Computed values

antipolar Pbca-ZrO2 with 6.25% of the host cations replaced by gadolinium and 1.56% of the oxygen sites left vacant to compensate, in-plane cell vectors of the polar phase's (111) plane scaled by +1% biaxial strain, own orientation of lowest energy, one special quasi-random Zr30Gd2O63 cell
functional: PBEsol
remark: not checked against measurements
shortest pseudocubic lattice parameter: 5.072 Å
middle pseudocubic lattice parameter: 5.125 Å
length of the longest pseudocubic cell edge: 5.278 Å

H-atom loss on electron ionization of gaseous CoHF2 (products: CoF2⁺ + H + 2 e⁻)
functional: B2GP-PLYP-D3(BJ)//ωB97X-D3(BJ)
remark: not checked against measurements; spin-contaminated
E_th (thermochemical, 0 K): 12.23 eV

perovskite SrHfO3 with 1 Mg_Hf and 2 Nb_Hf substitutions in 8 formula units, lowest arrangement found, stress-free, space group P-1, pseudocubic axes a ≤ b ≤ c, single domain at 0 K and fixed strain
functional: LDA
remark: the same calculation in r2SCAN+rVV10 missed its lab check
smallest principal value of the zero-frequency dielectric tensor: 29.8
intermediate principal component of the diagonalized static dielectric tensor: 32.3
largest eigenvalue of the static dielectric tensor: 40.4

SrIrGe3 (I4mm, #107), r2SCAN lattice parameters and atomic positions
functional: LAK + Boltzmann transport with a constant relaxation time
remark: the same calculation in r2SCAN missed its lab check on Hall coefficients for a constant mean free path; the mean Hall coefficient's sign depends on the scattering that is assumed
low-field Hall coefficient R_0 for H ∥ a at T = 295 K: 1.96 ×10⁻¹⁰ m³/C
low-field ordinary Hall coefficient R_H at 295 K for B ∥ c: 4.59 ×10⁻¹⁰ m³/C
ordinary R_H at 295 K (low-field limit, directional average, negative if electron-like): 2.83 ×10⁻¹⁰ m³/C

H3PO4-assisted Si-N hydrolysis step in aqueous etching of SiCN (modeled by the Si(OH)3-N(CH3)2 cluster), 3 additional explicit water molecules, 1 M etchant, associative mechanism
functional: ωB97M-V/SMD//B3LYP-D4
remark: this method missed its lab check
E_elec(PC) rel. to isolated reactants: -179.8 kJ mol⁻¹

clean, dimerized Si0.5Ge0.5(100) with p(2x2) dimer buckling, surface Si atom (bonded to 2 Si and Ge, and to O of the adsorbate; 0.7 Å below the adsorbate-free surface's top heavy atom) beside intact adsorbed MeOH, adsorbate coverage of 0.82 per nm²
functional: HSE06 ΔSCF on r2SCAN+rVV10 geometries
remark: one random arrangement of the alloy
binding energy E_b of the silicon 2p3/2 level with respect to the vacuum level of the surface without adsorbates (calibrated to one measured line): 105.10 eV
binding energy offset of the silicon 2p3/2 photoemission peak from the substrate's own peak: 0.88 eV

a-InGaZnO4 obtained at a quenching rate of 3 K ps⁻¹, O atom (bonded to 2 Ga and 1 Zn at 1.82 to 1.99 Å), no defects, quench #5
functional: r2SCAN
remark: such values missed their lab check; a learned potential made the glass
oxygen-17 quadrupolar coupling C_Q: 4.26 MHz
η (EFG): 0.54

the gas-phase reaction BiH2(OEt) → BiH + EtOH
functional: transition-state theory on CCSD(T)//PBE0-D3(BJ)
remark: not checked against measurements; the products need a change of spin
log10 of the high-pressure-limit rate constant in s⁻¹ at 200 °C: -2.9
log10 of the high-pressure-limit rate constant in s⁻¹ at 300 °C: 0.0
log10 of the high-pressure-limit rate constant in s⁻¹ at 400 °C: 2.0

Pt (Fm-3m, #225), B step edge (close-packed, triangular microfacet) on the (111) face, obtained from the unreconstructed stepped (775) surface with single-layer steps and 15.2 Å terraces
functional: PBEsol
decrease in step formation energy per step period upon structural relaxation: 331 meV
additional missing neighbours per period along the step compared with the terraces (within 3.32 Å): 2
repeat distance along the step: 2.77 Å
height of the surface step: 2.26 Å

a free-standing (011) film of 8 cation layers cut from monoclinic (P21/c) ZrO2, in-plane lattice relaxed, with areas as cut, bare
functional: r2SCAN+rVV10
remark: not checked against measurements
surface energy γ (mean of both faces): 1.78 J/m²
E_rel (reference: bulk monoclinic P21/c): 526.1 meV per cation
absolute electrostatic potential energy difference between the vacuum regions on either side of the slab: 0.00 eV

gas-phase dissociative ionization e⁻ + Rh(allyl)(CO) → Rh(CO) + allyl⁺ + 2 e⁻
functional: PBE0-D3(BJ)//ωB97X-D3(BJ)
remark: not checked against measurements
E_th (thermochemical, 0 K): 11.00 eV

aqueous half-reaction [Fe(C3H4N2)(H2O)5]³⁺ + e⁻ ⇌ [Fe(C3H4N2)(H2O)5]²⁺, ligand, in any protonation state: imidazole
functional: ωB97M-V/C-PCM//B3LYP-D4 with no outer waters and a literature proton hydration energy
remark: the same calculation in ωB97M-V/SMD missed its lab check
standard reduction potential vs. SHE: 2.26 V

a free-standing (111) film of 8 cation layers cut from monoclinic (P21/c) HfO2, in-plane lattice relaxed, with areas as cut, bare
functional: r2SCAN+rVV10
remark: not checked against measurements
mean interplanar spacing of cation planes 1 and 2 over both film surfaces, indexed from each surface inwards: 2.820 Å
mean interplanar spacing of cation planes 2 and 3 over both film surfaces, indexed from each surface inwards: 2.833 Å
mean interplanar spacing of cation planes 3 and 4 over both film surfaces, indexed from each surface inwards: 2.832 Å
mean interplanar spacing of cation planes 4 and 5 over both film surfaces, indexed from each surface inwards: 2.831 Å

CaZnSi (P63/mmc, #194), r2SCAN lattice parameters and atomic positions
functional: LAK
v_F (Fermi-surface average): 4.10 ×10⁵ m/s

clean AlN(10-10) slab, surface Al atom (bonded to 3 N, and to N of the adsorbate; level with the adsorbate-free surface's top heavy atom; one of 2 alike) beside reacted SiMe2(NMe2)2 (split into C4H12NSi (on Al and N) and C2H6N (on Al)), adsorbate coverage of 1.08 per nm²
functional: r2SCAN+rVV10
remark: other products may be lower
minimum Al–N bond length: 1.78 Å
Al-N bond length (max): 1.88 Å
substrate–adsorbate bond distance d(Al–N): 2.00 Å

O-vacancy defect near the interface of an amorphous HfO2 film on amorphous InGaZnO4, z = 0.7 Å into a-InGaZnO4 (z = 0 at interface 1), bonding neighbors: 1 Hf, 1 In, 1 Zn
functional: r2SCAN
remark: one site in one model; one charge is only metastable; the glass itself may hold the carrier; a nearby site is lower; a lower state of another sort isn't counted; a lower structure may be missing; the same calculation in HSE06 missed its lab check
trap energy E_T − E_V for the +2/+1 transition, with respect to the a-InGaZnO4 valence band: 1.77 eV
trap energy E_T − E_V for the +2/0 transition, with respect to the a-InGaZnO4 valence band: 1.57 eV

gas-phase reaction Ta(CH3)3Cl2 → Ta(CH2)(CH3)Cl2 + CH4
functional: rev-vdW-DF2//PBE0-D3(BJ)
remark: not checked against measurements
ΔH_r(T = 298 K): 52.2 kJ mol⁻¹

an isolated pair of neutral Al and Ca atoms, lowest electronic state found, the interaction energy over the bare nuclei's repulsion
functional: scalar-relativistic r2SCAN
remark: not checked against measurements
Coulomb screening function at an internuclear distance of 1 Å: 0.0210
Coulomb screening function at an internuclear distance of 1.1 Å: 0.0156
Coulomb screening function at an internuclear distance of 1.2 Å: 0.0114
Coulomb screening function at an internuclear distance of 1.3 Å: 0.00837
Coulomb screening function at an internuclear distance of 1.4 Å: 0.00622
Coulomb screening function at an internuclear distance of 1.5 Å: 0.00470

TaAs (I41md, #109), suspended 1.28 nm diameter [110]-oriented nanowire, 36-atom Ta18As18 repeat unit
functional: r2SCAN
remark: partly reconstructed from the ideal cut
average bond length change upon relaxation from the ideal cut: 5.0 %
greatest width of the nanowire between atomic centres: 13.4 Å

gas-phase reaction Ta(NH2)5 → Ta(NH2)4 + NH2
functional: ωB97M-V//PBE0-D3(BJ)
remark: not checked against measurements
ΔH_diss(298 K) of the bond: 342.9 kJ mol⁻¹
reaction free energy at 298 K and 1 bar: 294 kJ mol⁻¹
reaction free energy at 500 K and 1 bar: 262 kJ mol⁻¹
reaction free energy at 700 K and 1 bar: 230 kJ mol⁻¹

gaseous TiCl3(SMe), name: trichloro(methanethiolato)titanium
functional: ωB97M-V//ωB97X-D3(BJ)
remark: not checked against measurements; unsure, as CCSD(T) disagrees
adiabatic electron affinity (EA_a): 2.86 eV
VDE of the anion: 3.21 eV

I-atom loss on electron ionization of gaseous FeI2(CO)2 (products: FeI(CO)2⁺ + I + 2 e⁻)
functional: ωB97M-V//ωB97X-D3(BJ)
remark: not checked against measurements; a ground state's spin is unsure
E_th (thermochemical, 0 K): 9.77 eV

reaction Ni(iPr-dad)2* → Ni(CH3CH(CH3)NCHCHNC(CH3)CH3)(iPr-dad)* + H* on Al/Ni-terminated NiAl(110) precovered with 12.2 Al per nm², 1.64 nm² cell, iPr-dad: 1,4-diisopropyl-1,4-diazabutadiene
functional: r2SCAN+rVV10//rev-vdW-DF2
remark: the same calculation in rev-vdW-DF2 missed its lab check on clean surfaces' barriers; it binds differently on the clean surface
ΔE_a,app (covered − clean), with gas-phase reference states: 0.06 eV

one N atom replacing one O atom in amorphous In-Ga-Zn oxide (In:Ga:Zn atomic ratio 1:3:2), parent site O, CN = 4: Ga 1.82 Å, Zn 1.99 Å, Zn 2.00 Å, Zn 2.02 Å, Fermi level: CBM, references: ½N2, ½O2
functional: DD-PBE0
remark: a learned potential made the glass; not checked against measurements, and a related check on crystals missed; a single hole may be bound too weakly; one site in one model
E_form, charge state 0: 5.12 eV

NH2/NH-terminated amorphous Si3N4 (4.3 NH2/nm², 4.3 NH/nm²), reaction [C4H10N]H* + RuO4 → [C4H10N]ORuO2(OH)* at a full inhibitor layer of butylamine (bound by BuNH2 → C4H11N*; 1.7 per nm²), less one molecule per cell,, 1.16 nm² supercell, gas pressure 10 Pa
functional: transition-state theory on optB88-vdW//r2SCAN+rVV10
remark: not checked against measurements; a higher saddle may lie on the way; a lower path may exist; an unconfirmed saddle; its edge-sharing tetrahedra may be unusually reactive; one patch of a glass that a learned potential made; the slab has a lower form; with estimated vibrations
log10 of the rate constant of the reverse reaction in s⁻¹ at 250 °C: -5.2
log10 of the reactive sticking probability at 250 °C: -4.7

amorphous Al2O3 with 7.2 OH per nm², reaction SiMe3(NEt2) → SiMe3* + NEt2* (SiMe3(NEt2) = (diethylamino)trimethylsilane), 1.11 nm² cell
functional: r2SCAN+rVV10
remark: not checked against measurements; one patch of a glass that a learned potential made; the slab has a lower form
energy of the adsorbed products relative to the separated reactants, with surface annealing: -0.98 eV

BF3 adsorbed on bare Co(0001), coverage 1.19 per nm², intact
functional: r2SCAN+rVV10
net charge of the adsorbed species by Bader partitioning: -0.09 e
adsorbate-induced work-function shift, Δφ: -0.10 eV
absolute value of the Hirshfeld magnetic moment on the adsorbate: 0.05 μB

bare Mo(110) surface, MoCl5 adsorbed on a full inhibitor layer of 2,2,6,6-tetramethyl-3,5-heptanedione (enol) (bound by Hthd → C11H19O2* + ½ H2; 1.3 per nm²), less one molecule per cell,, surface cell area 1.54 nm²
functional: transition-state theory on optB88-vdW//r2SCAN+rVV10
remark: not checked against measurements; its electronic state is in doubt; with estimated vibrations
k_B T² d ln k_des/dT for molecular desorption at 400 °C: 6.58 eV
common logarithm of k_des in s⁻¹ for the molecularly adsorbed species leaving intact at 250 °C: -45.3
common logarithm of k_des in s⁻¹ for the molecularly adsorbed species leaving intact at 400 °C: -31.2
common logarithm of k_des in s⁻¹ for the molecularly adsorbed species leaving intact at 550 °C: -22.2

the gas-phase reaction Zr(iPr)(NMe2)3 → ZrH(NMe2)3 + propene
functional: ωB97M(2)//PBE0-D3(BJ)
remark: not checked against measurements
enthalpy of activation at 298 K (one step): 126.7 kJ mol⁻¹

amorphous In-Zn oxide (In:Zn = 1:1), Zn atom (neighbours O at 1.89, 1.97, 2.07 and 2.10 Å; H at 1.76 Å; nearest metal In at 3.00 Å; 1.76 Å from the defect) at interstitial H (charge 0; as H on metal; nearest metals Zn at 1.8 Å, Zn at 1.8 Å, In at 2.9 Å, In at 3.0 Å and Zn at 3.2 Å)
functional: LAK on r2SCAN geometries
remark: a learned potential made the glass; the structure isn't a minimum in HSE06; this form is never the stable one in HSE06
local s spin magnetization inside the PAW sphere: -0.007 electrons
α minus β p-electron population in the atom's PAW sphere: 0.002 electrons
l = 2 spin population in the atom's PAW augmentation sphere: 0.081 electrons

transition state of the gas-phase reaction CoCp(CO) + Si(OH)2(OSiH3)2 → CoH(OSi(OH)(OSiH3)2)Cp(CO), singlet path; second reactant: a molecular model of a geminal silanol; surface modeled: silica
functional: ωB97X-D3(BJ)
length of the H-O bond being cleaved: 1.38 Å
MBO(H–O) for the breaking bond: 0.26
length of the developing cobalt–hydrogen bond: 1.48 Å
Mayer's bond order for the nascent cobalt-hydrogen bond: 0.61
length of the developing cobalt–oxygen bond: 1.93 Å
Mayer's bond order for the nascent cobalt-oxygen bond: 0.52

gas-phase EI fragmentation pathway HfCl3(OCH2CF3) + e⁻ → HfCl2(OCH2CF3) + Cl⁺ + 2e⁻
functional: B2GP-PLYP-D3(BJ)//ωB97X-D3(BJ)
remark: not checked against measurements
E_th (thermochemical, 0 K): 18.19 eV